DFT results

Zn2ScHf (Fm-3m, No. 225), lattice fixed to that of HfTiZn2
functional: DFT (r2SCAN)
density of states N(E) averaged over approximately E_F ± 0.2 eV: 0.794 states/eV per atom
Fermi velocity averaged over the Fermi surface: 2.726 10⁵ m/s
Drude ħω_p (rms average over x, y and z): 3.477 eV
direction-averaged ρλ: 14.32 10⁻¹⁶ Ω m²

ZnAgAu2 (P4/mmm, No. 123)
functional: hybrid DFT (HSE06)
density of states N(E) averaged over approximately E_F ± 0.2 eV: 0.244 states/eV per atom
Fermi velocity averaged over the Fermi surface: 11.96 10⁵ m/s

InLu3S (Pm-3m, No. 221), lattice fixed to that of Sc3InS
functional: WC
density of states N(E) averaged over approximately E_F ± 0.2 eV: 0.379 states/eV per atom

MnV2 (I4/mmm, No. 139), (110) in-plane biaxial strain of -1.5%
functional: DFT (r2SCAN)
density of states N(E) averaged over approximately E_F ± 0.2 eV: 0.461 states/eV per atom
Fermi velocity averaged over the Fermi surface: 5.236 10⁵ m/s
strain energy E_s: 6.488 meV per atom
mean in-plane stress σ_∥ (positive = tensile): -5.922 GPa

W6Ge2P (P-62m, No. 189)
functional: optB86b-vdW
density of states N(E) averaged over approximately E_F ± 0.2 eV: 0.794 states/eV per atom

Ru2CuAl (Pmmm), on the lattice of Pt2CuAl
functional: DFT (r2SCAN)
density of states N(E) averaged over approximately E_F ± 0.2 eV: 1.383 states/eV per atom
Fermi velocity averaged over the Fermi surface: 3.066 10⁵ m/s

2H-vanadium(IV) telluride
functional: r²SCAN+rVV10+SOC
density of states N(E) averaged over approximately E_F ± 0.2 eV: 0.308 states/eV per atom
highest spin magnetic moment among all atomic sites: 1.300 Bohr magnetons
largest magnitude of the atomic orbital moment μ_L: 0.008 Bohr magnetons

Al5Ga (P-3m1, No. 164)
functional: vdW-DF3-opt2
density of states N(E) averaged over approximately E_F ± 0.2 eV: 0.394 states/eV per atom

Na2Rh (Fm-3m), at 2 GPa
functional: SCAN
density of states N(E) averaged over approximately E_F ± 0.2 eV: 1.358 states/eV per atom
Fermi velocity averaged over the Fermi surface: 1.148 10⁵ m/s
spin polarization around the Fermi energy: -92.36 %
highest spin magnetic moment among all atomic sites: 0.840 Bohr magnetons

Ti2Se (P63/mmc, No. 194), lattice fixed to that of Zr2Se
functional: HISS
density of states N(E) averaged over approximately E_F ± 0.2 eV: 0.596 states/eV per atom

Au4PdSr (F-43m, No. 216)
functional: hybrid DFT (HSE06)
density of states N(E) averaged over approximately E_F ± 0.2 eV: 0.167 states/eV per atom

BaCaCuIn (R3m)
functional: DFT (LDA)
density of states N(E) averaged over approximately E_F ± 0.2 eV: 0.737 states/eV per atom
Fermi velocity averaged over the Fermi surface: 3.341 10⁵ m/s

Fe5NiGa2 (I4/mmm), -1% biaxial strain in the (100) plane
functional: r²SCAN+rVV10
density of states N(E) averaged over approximately E_F ± 0.2 eV: 0.525 states/eV per atom
spin polarization around the Fermi energy: -59.99 %
highest spin magnetic moment among all atomic sites: 2.659 Bohr magnetons
strain energy E_s: 2.846 meV per atom
mean in-plane stress σ_∥ (positive = tensile): -4.062 GPa

Cd5Pt (Cmmm, No. 65)
functional: DFT (r2SCAN)
density of states N(E) averaged over approximately E_F ± 0.2 eV: 0.279 states/eV per atom
arithmetic mean of the Voigt and Reuss shear moduli: 21.41 GPa
aggregate Young's modulus Y (VRH): 59.26 GPa
ν (Hill average): 0.384
longitudinal sound speed in the polycrystalline material: 3.235 km s⁻¹
transverse acoustic velocity v_T in polycrystalline form: 1.405 km s⁻¹

InSrRb2 (P4/mmm, No. 123), lattice fixed to that of Ba2SrIn
functional: HISS+SOC
remark: doubtful
density of states N(E) averaged over approximately E_F ± 0.2 eV: 1.196 states/eV per atom
Fermi velocity averaged over the Fermi surface: 2.128 10⁵ m/s

V2ZrTa2N5 (P3m1, No. 156)
functional: hybrid DFT (HSE06)
density of states N(E) averaged over approximately E_F ± 0.2 eV: 0.166 states/eV per atom